When TiRe3Pd10Cu2 [Pmmm] is calculated with GGA-PBEsol, the mean interatomic distance between rhenium and its 12 nearest neighbouring atoms is 2.721 Å.